Calculated properties

Experiment gives Ni2B (I4/mcm) a formation enthalpy of -63.8 kJ/mol (tetragonal, 298 K). SevenNet-0 (machine-learned potential) gives nickel boride (Ni2B) in I4/mcm a formation energy of -0.3 eV per atom. r²SCAN+SOC gives the Pd-Au-Cu compound Pd6AuCu in P4/mmm (+2.4% [001] uniaxial strain, lateral dimensions fixed) a density of states within about 0.2 eV of the Fermi level of 1.042 states/eV per atom. evGW0@r²SCAN gives Ga2Se2Te in I4_1md (+1.5% (001) biaxial strain) a calculated band gap of 3.2 eV. rVV10 gives C10H16N2Se2 in P-1 (at 1 GPa) a hole mass (harmonic mean over directions) of 2.106 m_e.